Calculations on Cu1 La1 S2 (#156) with r2SCAN+rVV10 yield a calculated band gap of 1.8 eV.